Simulation summary

Task: estimate the GFN1-xTB (tight binding) result for SnPb4SeTe4 (C2/m) (+2% uniaxial strain along [001]).
Answer: energy relative to the unstrained cell 1.706 meV/atom and uniaxial stress, positive in tension 0.988 GPa

Task: estimate the PET-OMat-S+D3(BJ) (machine-learned potential) result for KCN (Pmmn) (+4.5% shear strain between [001] and [100]).
Answer: energy relative to the unstrained cell 0.851 meV/atom and shear stress 0.283 GPa

Q: What does bond-order (force field) give for hexagonal cadmium(II) selenide (ε_[11$\bar{2}$0] = +0.75%, uniaxial)?
A: The energy relative to the unstrained cell is 0.244 meV/atom and the uniaxial stress, positive in tension is 0.385 GPa.

Task: estimate the DFT (PBEsol) result for Y$_2$GeO$_5$ (yttrium oxyorthogermanate) (Cmc2$_1$) ((001) plane strained biaxially by +2%, remaining dimensions unchanged).
Answer: energy relative to the unstrained cell 8.003 meV/atom and mean in-plane stress, positive in tension 4.580 GPa

Q: What does rVV10 give for BiGeTe$_3$ (R$\bar{3}$) (ε_[1$\bar{1}$00] = +3%, uniaxial)?
A: The energy relative to the unstrained cell is 3.422 meV/atom and the uniaxial stress, positive in tension is 1.039 GPa.

Q: What does DFT (PBEsol) give for ordered Sc$_{0.25}$Ga$_{0.25}$Al$_{0.5}$N (Cmmm) (ε_[100] = +2.4%, uniaxial)?
A: The energy relative to the unstrained cell is 5.962 meV/atom and the uniaxial stress, positive in tension is 8.361 GPa.

Q: What does r2SCAN meta-GGA give for Cu2Al2SeSTe2 (C2) (+3% uniaxial strain along [010])?
A: The energy relative to the unstrained cell is 3.257 meV/atom and the uniaxial stress, positive in tension is 1.516 GPa.

Q: What does MEAM (force field) give for L12 CoPt$_3$ (biaxial ε$_∥$ = -3%, (001) plane)?
A: The energy relative to the unstrained cell is 23.05 meV/atom and the mean in-plane stress, positive in tension is -9.244 GPa.

Q: What does rev-vdW-DF2 give for AuCuI$_4$RbTl (C2) (uniaxial [100] strain of +1%, laterally clamped)?
A: The energy relative to the unstrained cell is 0.324 meV/atom and the uniaxial stress, positive in tension is 0.273 GPa.

Task: estimate the DFT (PBEsol) result for stannite-type Cu$_2$GeHgS$_4$ (uniaxial [110] strain of -2.25%, laterally clamped).
Answer: energy relative to the unstrained cell 4.148 meV/atom and uniaxial stress, positive in tension -3.074 GPa

Q: What does r2SCAN meta-GGA give for ordered Ga$_{0.25}$Al$_{0.75}$N (Cm) (biaxial ε$_∥$ = -0.5%, (001) plane)?
A: The energy relative to the unstrained cell is 0.763 meV/atom and the mean in-plane stress, positive in tension is -2.097 GPa.

Task: estimate the AM05 result for ordered AgBr$_{0.2}$I$_{0.8}$ (I4/mmm) (biaxial ε$_∥$ = +2%, (110) plane).
Answer: energy relative to the unstrained cell 4.612 meV/atom and mean in-plane stress, positive in tension 1.278 GPa

Q: What does r2SCAN meta-GGA give for ordered Sc$_{0.25}$Ga$_{0.5}$Al$_{0.25}$N (P$\bar{4}$m2) (biaxial ε$_∥$ = -2%, (110) plane)?
A: The energy relative to the unstrained cell is 7.156 meV/atom and the mean in-plane stress, positive in tension is -4.806 GPa.

Task: estimate the r2SCAN meta-GGA result for GaAl4N5 (Imm2) (-0.5% uniaxial strain along [100]).
Answer: energy relative to the unstrained cell 0.313 meV/atom and uniaxial stress, positive in tension -1.696 GPa

Q: What does PET-OMAD-S (machine-learned potential) give for GeSi$_5$ (P3m1) (biaxial ε$_∥$ = -1.5%, (0001) plane)?
A: The energy relative to the unstrained cell is 5.468 meV/atom and the mean in-plane stress, positive in tension is -2.916 GPa.

Task: estimate the TM result for NaCl-type gallium mononitride (biaxial ε$_∥$ = -1%, (111) plane).
Answer: energy relative to the unstrained cell 2.007 meV/atom and mean in-plane stress, positive in tension -4.511 GPa